Computed values

| formula | space group | case | theory | remark | result |
|---|---|---|---|---|---|
| c-indium oxide | - | point defect Tc$_{\mathrm{In}}$, 6-fold O-coordinated In site, mean distance 2.18 Å, total magnetic moment 2 μB for q = +2 and 3 μB for q = +1, metastable configuration for q = +2 | DD-r2SCAN | the host also self-traps holes; from an extrapolated curve; such barriers missed their lab check, and real ones can be far lower | height of the crossing point above the initial-state minimum in the configuration coordinate diagram, hole capture at q = +1 0.02 eV |
| β-Ga2O3 | C2/m | Hf on Ga's site next to a vacancy of Ga, on the Ga site with 4 O neighbours at a mean 1.84 Å and the Ga site with 4 O neighbours at a mean 1.84 Å, net spin 1 μB at charge -1 and 0 μB at charge -2, in a metastable form at charge -1 | HSE06 | it has rearranged away from the named sites; one charge is never the lowest (negative U); the carrier changes its orbital on the way; the host also self-traps holes; from an extrapolated curve; such barriers missed their lab check, and real ones can be far lower | height of the crossing point above the initial-state minimum in the configuration coordinate diagram, hole capture at q = -2 0.02 eV |